| crystal | space group | functional | remark | result |
|---|---|---|---|---|
| BiInSb2Te6 | Imm2 | WC | - | energy of formation -0.11 eV/atom |
| Mg2Pb5Se2Te5 | R3m | r²SCAN | doubtful: the gap is so narrow that the bands may be inverted | hole mass (harmonic mean over directions) 0.938 m_e |
| WN | P-62m | r²SCAN | - | resistivity times mean free path, ρλ (along c) 5.896 10⁻¹⁶ Ω m² |
| SnCuGe | F-43m | HSE12s | - | calculated band gap 0.00 eV |
| CdCN2 | I-4m2 | r²SCAN | - | density 3.784 g/cm³; mean distance to the nearest neighbour 1.472 Å; lattice constant a 3.704 Å; lattice constant c 9.750 Å; mean distance from the Cd site to its 4 nearest neighbours 2.214 Å |
| Sr2AuAs | R3m | HSE06 | doubtful: it includes the strain energy of another functional's geometry | energy of formation -0.94 eV/atom |
| Ag2Pt3Zn | P4/mmm | LDA | - | energy of formation -0.17 eV/atom |
| La2C2N4IBr | Pm | PBEsol | doubtful | hole mass (harmonic mean over directions) 0.732 m_e |